formula	space group	case	theory	share of the equilibrium shape on {001} [%]
AcOBr	P4/nmm	face: (0 0 1)	DFT-r2SCAN	71
rhombohedral TmLiS2	R-3m, rhombohedral	face: (0 0 1)	DFT-r2SCAN	22
tetragonal EuSrBr2F2	P4mm, tetragonal	-	r²SCAN+rVV10	49
tetragonal Eu2AsSe	P4/mmm, tetragonal	-	r²SCAN+rVV10	33
LaEuAsSe	P4/mmm	face: (0 0 1)	r²SCAN+rVV10	34